First-principles data

Q: What does DFT-r2SCAN give for Mg substituting for Ti in MnTiVSe4 (P1) (1 in 4)?
A: The net spin moment of the cell is 0.001 μB and the largest spin moment on one atom is 4.394 μB.

Task: estimate the DFT-r2SCAN result for Y6Zn5Al (Cmmm).
Answer: lattice constant a 5.045 Å, lattice constant b 15.16 Å and lattice constant c 7.163 Å

Task: estimate the OFR2 result for Gd substituting for Ti in anatase TiO2 (I41/amd) (1 in 10).
Answer: calculated widest gap near the Fermi level 2.177 eV and calculated gap between filled and empty levels 0.000 eV
Experiment gives undoped TiO2 (anatase, I41/amd) a band gap of 3.2 eV.

Q: What does DFT-r2SCAN give for Co₂RuLa (R3m, No. 160)?
A: The formation energy is -0.02 eV per atom.

Task: estimate the optB88-vdW result for the (11-20) surface of ZrNbCAs (P-3m1) (6.7 Å film) (remark: doubtful: it includes the strain energy of another functional's geometry).
Answer: surface energy 2.34 J/m²

Q: What does DFT-r2SCAN give for neutral antisite Sn on the Si sublattice (next to 2 Ge and 2 Si) in Si₂GeSn (I2₁2₁2₁, No. 24) (cell size N_atoms = 32)?
A: The calculated widest gap near the Fermi level is 0.452 eV and the calculated gap between filled and empty levels is 0.452 eV.

Task: estimate the DFT (LDA) result for a neutral As interstitial in Sc3CAs (Cmcm) (30-atom cell, from the pure elements) (remark: doubtful: it includes the strain energy of another functional's geometry).
Answer: formation energy 0.42 eV

Q: What does DFT-HSE06 give for Hf2Pd (Fd-3m)?
A: The density of states within about 0.4 eV of the Fermi level is 0.526 states/eV per atom.

Q: What does MS0 give for neutral antisite Ga on the Ni sublattice in GaNiMgSr (R3m, No. 160) (cell size N_atoms = 32)?
A: The density of states within about 0.4 eV of the Fermi level is 0.604 states/eV per atom.

Task: estimate the DFT-PBEsol result for a Sc-on-Al substitution (6-fold site) in Al₃Pt₂ (P-3m1, No. 164) (substitution level 1/18).
Answer: substitution energy 0.11 eV

Q: What does DFT-HSE06 give for Co substituting for W in WAl5 (P6322) (25% Co)?
A: The density of states within about 0.4 eV of the Fermi level is 0.257 states/eV per atom.

Task: estimate the HSEsol+SOC result for the (110) surface of TiTaMoRh (F-43m) (6.6 Å film) (remark: doubtful: it includes the strain energy of another functional's geometry).
Answer: surface energy 3.12 J/m²

Task: estimate the r²SCAN+SOC result for Ag substituting for In in Pd7In (Fm-3m) (1 in 4).
Answer: density of states within about 0.4 eV of the Fermi level 1.176 states/eV per atom

Q: What does DFT-HSE06 give for the AgAsO₃ (110) surface (C2/m, No. 12) (8.2 Å slab) (remark: doubtful: it includes the strain energy of another functional's geometry)?
A: The surface energy is 0.43 J/m².

Q: What does r²SCAN-L give for Zr substituting for V (site 2 of 2) in V4InC2Sb (P-6m2) (1 in 16)?
A: The density of states within about 0.4 eV of the Fermi level is 0.753 states/eV per atom.

Q: What does rMS-RPBEl give for pyrochlore In₂Si₂O₇?
A: The calculated widest gap near the Fermi level is 2.427 eV and the calculated gap between filled and empty levels is 2.427 eV.

Q: What does r²SCAN+rVV10 give for neutral H at an interstitial site in PbLaSbO₆ (P312, No. 149) (27-atom simulation cell, with respect to the elemental phases) (remark: doubtful: it includes the strain energy of another functional's geometry)?
A: The formation energy is 0.00 eV.

Task: estimate the r²SCAN+D3(BJ) result for a Te-on-Se substitution (site 3 of 4) in Sn₄NbS₆Se₄ (P3m1, No. 156) (substitution level 1/12).
Answer: lattice constant a 3.682 Å, lattice constant c 30.34 Å, mean distance from the doped site to its 3 nearest neighbours 2.846 Å and change in volume per atom 1.140 %

Q: What does HSE03 give for a neutral vacancy on the Pt sublattice in PtRh₂ (Pnma, No. 62) (cell size N_atoms = 24)?
A: The density of states within about 0.4 eV of the Fermi level is 1.170 states/eV per atom.

Task: estimate the r²SCAN+D3(BJ) result for GaIn₃Se₂S₂ (Pm, No. 6).
Answer: lattice constant a 6.721 Å, lattice constant b 3.858 Å, lattice constant c 8.516 Å and β of the conventional cell 104.9 °

Q: What does DFT-r2SCAN give for a neutral C vacancy (next to 3 Cr and 3 Ta) in TaCr3Al2C2 (P3m1) (32-atom cell, from the pure elements)?
A: The formation energy is 1.43 eV.

Task: estimate the vdW-DF result for WP2 (C2/m).
Answer: density of states within about 0.4 eV of the Fermi level 0.329 states/eV per atom

Q: What does DFT-PBEsol give for a neutral Cu vacancy in Zr4CuC2N (R-3m) (32-atom cell, from the pure elements)?
A: The formation energy is 0.67 eV.

Task: estimate the DFT-HSE06 result for a Cs-on-Ba substitution in Bi₃PtBa (P1, No. 1) (substitution level 1/6).
Answer: substitution energy 1.86 eV

Q: What does DFT-PBEsol give for the ZnNi₄O₅ (100) surface (C2/m, No. 12) (12.8 Å slab) (remark: not the ground state; doubtful)?
A: The mean distance to the nearest neighbour is 1.927 Å, the distance between the film's outermost nuclei is 12.37 Å and the shortest distance between two atoms is 1.787 Å.

Task: estimate the DFT-r2SCAN result for ThCr2Si2-type Rh₂BaAs₂.
Answer: formation energy -0.94 eV per atom

Task: estimate the AM05 result for the Hg₄MgTe₅ (010) surface (R3m, No. 160) (4.6 Å slab).
Answer: calculated smallest direct gap 1.901 eV

Task: estimate the MACE-MPA-0 (machine-learned potential) result for Ge substituting for Ga in Hf5GaSb3 (P63/mcm) (1 in 4).
Answer: substitution energy -0.20 eV

Q: What does DFT-HSE06 give for the Ni₂PdTi₃ (110) surface (P4/mmm, No. 123) (7.9 Å slab) (remark: doubtful: it includes the strain energy of another functional's geometry)?
A: The surface energy is 1.62 J/m².

Q: What does DFT-HSE06 give for a neutral vacancy on the La sublattice (6-fold site) in Al₂GaLa₅ (I4/mcm, No. 140) (cell size N_atoms = 32)?
A: The density of states within about 0.4 eV of the Fermi level is 0.760 states/eV per atom.

Task: estimate the HSE06+D3(BJ) result for Mo₄TaS₁₀ (Cm, No. 8) (remark: doubtful: it includes the strain energy of another functional's geometry).
Answer: formation energy -1.10 eV per atom

Q: What does DFT-PBEsol give for the (11-20) surface of Rb2HfF6 (P-3m1) (12.2 Å film)?
A: The surface energy is 0.26 J/m².